Computed values

- OH on O-terminated TiN(111), with 1 ML O in the next-layer N sites and 1/3 of the O atoms capped by H, coverage 1.08 per nm², intact: r2SCAN+rVV10 (remark: an idealized termination; at best metastable, as a reacted form is lower in r2SCAN+rVV10; a bond of the surface opens) adsorbate net charge from Bader analysis -0.56 e, Φ(with adsorbate) − Φ(without adsorbate) -0.32 eV, adsorbate spin magnetic moment from Hirshfeld partitioning (absolute value) 0.00 Bohr magnetons
- a-SiO<sub>2</sub> (4.1 OH/nm²), Hf atom (in C8H20HfO4; bonded to 4 O, and to O of the surface) of reacted Hf(OEt)4 (split into C6H15HfO3 (on O) and C2H5O (on Si)), coverage 0.34 per nm²: HSE06 ΔSCF on r2SCAN+rVV10 geometries (remark: not checked against measurements; one small patch, and a learned potential made the glass; the surface is metastable, as it has a lower form; other products may be lower; less sure for a transition metal in a compound) core-level Hf 4f7/2 binding-energy shift (relative to Hf bonded to 4 O in gaseous Hf(OEt)4) -0.10 eV
- TaN(001)–amorphous HfO<sub>2</sub>–TaN(001) junction, mean line of the regular Ta atoms inside the electrode in a stack: PBEsol on r2SCAN geometries (remark: one small model of the interface) σ(ΔE<sub>B</sub>) over atoms for Ta 4f (initial state) 0.16 eV
- Nb<sub>5</sub>Se<sub>4</sub> [I4/m, #87], r2SCAN structure: r2SCAN + Boltzmann transport with a constant mean free path (remark: this method missed its lab check) ordinary low-field Hall coefficient R<sub>H</sub> for B ∥ a at 295 K (negative for electrons) -1.86 ×10⁻¹⁰ m³/C, ordinary Hall coefficient R<sub>0</sub> in the low-field limit (T = 295 K, H ∥ c, negative for electrons) -6.27 ×10⁻¹⁰ m³/C, ordinary R<sub>H</sub> at 295 K (low-field limit, directional average, negative if electron-like) -3.33 ×10⁻¹⁰ m³/C
- gaseous HfH2, name: hafnium dihydride: ωB97X-D3(BJ) zero point energy (ZPE) 0.245 eV
- amorphous In-Ga-Zn oxide (In:Ga:Zn = 1:1:2), O atom (bonded to 1 In, 1 Ga and 2 Zn at 1.90 to 2.28 Å), defect-free, quenched sample 6: r2SCAN (remark: such values missed their lab check; a learned potential made the glass) ¹⁷O QCC (C_Q) 4.32 MHz, electric field gradient asymmetry parameter 0.41
- TiSi (titanium monosilicide) [Pnma, #62], complex of one Ti atom on an Si site and one Si vacancy: RPBE (remark: the same calculation in r2SCAN missed its lab check on diffusion in compounds; a lower path may exist; uses lower magnetic states in which it wasn't relaxed) energy barrier for migration in the a direction, E<sub>m</sub> 2.78 eV, Q<sub>a</sub> (E<sub>f</sub> + E<sub>m</sub>), stoichiometric crystal at 300 °C 7.27 eV, migration energy E<sub>m</sub> (∥ c) 2.78 eV, c-axis diffusion activation energy Q, E<sub>f</sub> + E<sub>m</sub>, stoichiometric composition at 300 °C 7.27 eV
- Cu ad-cluster of 2 atoms on Si(111) with full H termination, one H to each top Si atom, lowest form found, unreacted with the surface: PBEsol (remark: the same calculation in r2SCAN+rVV10 missed its lab check; an atom lies within the surface; includes the cost of raising sunken adatoms to the surface; rests on an intact structure that is metastable against reacting with the surface) cluster binding energy per atom vs. separated adatoms on the surface (positive = bound) -0.39 eV, ΔE for detaching one adatom to infinite separation on the surface -0.78 eV
- 180° DW on (010) in o-HfO<sub>2</sub> (Pca21), with the tetragonal pattern reversed and the polar layers in register, which is locally Pbca, strained across the polar axis by 0% along a and +1.5% along b: LDA on r2SCAN+rVV10 geometries (remark: not checked against measurements) DW energy -25.4 mJ/m², barrier to translate the whole wall by one step with each O remaining in its original cation tetrahedron 582.9 mJ/m²
- Si<sub>0.5</sub>Ge<sub>0.5</sub>(100)-(2×1):H with one H per dimer atom, S atom (in ClOS; bonded to O and Cl) of reacted SOCl2 (split into ClOS (on Si) and Cl (on Ge)), coverage 0.82 per nm²: r2SCAN+rVV10 (remark: one random arrangement of the alloy; other products may be lower) sulfur–oxygen bond length 1.63 Å, sulfur–chlorine bond length 2.05 Å, height above the topmost non-hydrogen atom of the adsorbate-free surface 2.4 Å
- gas-phase dissociation MeCH=NH → CH3CNH + H, parent molecule: ethanimine: B2GP-PLYP-D3(BJ)//ωB97X-D3(BJ) (remark: not checked against measurements) bond dissociation energy (BDE) at 0 K 3.95 eV
- Sc-doped wurtzite GaN with Sc on 33.3% of cation sites, (0001) film at +3% biaxial strain, one quasi-random Ga32Sc16N48 cell, single domain: LDA (remark: the same calculation in r2SCAN+rVV10 missed its lab check) piezoelectric modulus d<sub>33</sub>,f of a laterally clamped film along the surface normal 18.02 pm/V
- wurtzite Al0.67Sc0.33N with Mg on 8.33% of the cation sites and Ti on 8.33% of the cation sites, stress-free, one quasi-random Al24Sc16Ti4Mg4N48 cell: r2SCAN (remark: the same calculation in r2SCAN+rVV10 missed its lab check) optical dielectric constant normal to the c-axis 5.30, electronic dielectric constant along [0001] 5.66
- vacancy-compensated Y-doped Hf<sub>0.5</sub>Zr<sub>0.5</sub>O<sub>2</sub> (monoclinic, P21/c) with 6.25% Y on cation sites and 1.56% vacancies on O sites, clamped to the polar phase's (111) plane at +3% biaxial strain, in its own lowest orientation, one quasi-random Hf15Zr15Y2O63 cell: PBEsol (remark: not checked against measurements) energy difference from the polar Pca2_1 film, E − E<sub>film</sub>(Pca2_1) -44.0 meV per formula unit
- HBr on free-standing monolayer MoS<sub>2</sub> with 1/16 of the top-layer S atoms removed, coverage 0.72 per nm², intact: r2SCAN+rVV10 minimum non-bonding separation of adsorbate H from surface Mo 3.26 Å, largest change in Br–H bond distance upon adsorption 0.017 Å
- hexagonal gallium mononitride, Fe<sub>i</sub>, charge +2, spin 2, about Cs symmetry, nucleus: Ga with 4 N at 1.93 to 1.98 Å, 4.06 Å from the atom with the most spin, mean of 2 alike: HSE06 ⁶⁹Ga nuclear quadrupole coupling eQV_zz/h 17.3 MHz, asymmetry parameter η 0.16, ∫(ρ↑ − ρ↓) dV over the atom's Voronoi cell 0.012 electrons, l = 0 projected spin population in the atom's PAW sphere 0.004 electrons, p-projected spin magnetization within the atom's PAW sphere 0.008 electrons, d contribution to the site's PAW-sphere spin magnetisation 0.001 electrons
- clean NiAl(110), surface Al atom (bonded to 6 Ni and 2 Al, and to N of the adsorbate; 0.3 Å above the adsorbate-free surface's top heavy atom) beside intact adsorbed HNEt2, coverage 1.08 per nm²: r2SCAN on r2SCAN+rVV10 geometries atoms-in-molecules (AIM) charge on Al in the ground state 1.73 e, Bader charge on Al in the core-hole state, including the charge of the hole 0.33 e
- native oxide of tungsten, modeled as amorphous WO<sub>3</sub> with 4.1 OH per nm², MoCl5 adsorbed on a full inhibitor layer of butylphosphonic acid (bound by BuPO3H2 + OH* → PC4H10O3* + H2O; 1.4 per nm²), 1.46 nm² cell, gas at 10 Pa: transition-state theory on rev-vdW-DF2//r2SCAN+rVV10 (remark: not checked against measurements; one patch of a glass that a learned potential made; with estimated vibrations) log₁₀ of the equilibrium fractional surface coverage of the undissociated molecule at 400 °C, reactions excluded -8.5
- amorphous In-Ga-Zn oxide (In:Ga:Zn = 1:3:2), Ga atom (bonded to 4 O; 3.39 Å from the defect) at an O vacancy holding one H (charge -1; as H on metal; the missing O was bonded to 3 Ga; nearest metals Ga at 1.4 Å, In at 2.1 Å, Zn at 2.4 Å, Ga at 3.3 Å and Ga at 3.4 Å): r2SCAN (remark: such values missed their lab check; a learned potential made the glass; metals trap two of the electrons, and in HSE06 such forms are almost never as stable as charge +1) ⁷¹Ga QCC (C_Q) 17.6 MHz, electric field gradient asymmetry parameter 0.16
- rutile-type TiO<sub>2</sub> with 1 Hf substituted for Ti per 8 formula units, stress-free, space group C2/m: r2SCAN+rVV10 (remark: not checked against measurements) effective coordination number of Hf 6, largest Hf displacement magnitude u<sub>max</sub> from ideal positions 0.00 Å, largest O displacement magnitude u<sub>max</sub> from ideal positions 0.11 Å
- gaseous Zn(NiPr2)⁺, triplet, cation of: (diisopropylamido)zinc: ωB97X-D3(BJ) (remark: a ground state's spin is unsure; the ion is at best metastable) zero point energy (ZPE) 5.290 eV
- H<sub>2</sub>O<sub>2</sub> + GeH<sub>2</sub>(SiH<sub>3</sub>)<sub>2</sub> reaction yielding H<sub>2</sub>O + GeH(OH)(SiH<sub>3</sub>)<sub>2</sub> in water, undissociated molecules at 1 mol/L in pure water, no explicit solvent: DLPNO-CCSD(T)/CBS//B3LYP-D4 plus ωB97M-V/SMD solvation (remark: checked against only a few measurements) G(products) − G(reactants) at 25 °C -354.8 kJ/mol
- B1-phase GaN with Mg occupying 12.5% and Ti occupying 12.5% of cation sites, stress-free, one quasi-random Ga36Mg6Ti6N48 cell: r2SCAN (remark: the same calculation in r2SCAN+rVV10 missed its lab check) relative energy with respect to the wurtzite phase 584.4 meV per formula unit
- amorphous oxide of In and Zn in the atomic ratio 2:1, O atom (bonded to 3 In; 3.81 Å from the defect) at an O vacancy (charge +2; the missing O was bonded to 3 In; nearest metals In at 2.2 Å, In at 2.4 Å, In at 2.6 Å, In at 3.2 Å and Zn at 3.3 Å): r2SCAN (remark: not checked against measurements; a learned potential made the glass; without the cell's charged background, about 0.2 eV higher per unit of positive charge; with the core hole its sign may differ) initial-state O 1s core-level shift (CLS) from the mean O binding energy in the defect-free film -0.02 eV, ΔE<sub>B</sub>(O 1s, initial state) with respect to the same site in the defect-free cell 0.12 eV